Formula & Space group & Theory & Remark & Result \\
\hline
Li$_{3}$Cu$_{2}$O$_{4}$ & C2/m, no. 12 & r2SCAN meta-GGA & the magnetic order is undecided & largest atomic moment 0.36 μB; size of the spin polarisation at Fermi level 100 % \\
Sr$_{2}$TiVO$_{6}$ & Fm-3m, no. 225 & r2SCAN meta-GGA & - & largest atomic moment 0.73 μB; magnetisation 0.10 T; size of the spin polarisation at Fermi level 100 %; lead of parallel spins over the best other order 31 meV per magnetic atom \\